r2SCAN on HSE06 geometries run on monoclinic HfO2 (space group P21/c), interstitial Ti, charge -1, spin 1/2, about C1 symmetry finished: total hafnium spin population = 0.31 electrons, total oxygen spin population = 0.21 electrons, total titanium spin population = 0.48 electrons